formula, symmetry, method, remark, top optical phonon [cm-1]
tetragonal ZnAgZr2, #123, HSE06, without LO-TO splitting, 180
rhombohedral SnRh5, #155, PBEsol, without LO-TO splitting, 232
trigonal Al5ScN6, #157, PBEsol, without LO-TO splitting, 747
trigonal ZrHf2Se4Te2, #156, rVV10, without LO-TO splitting, 234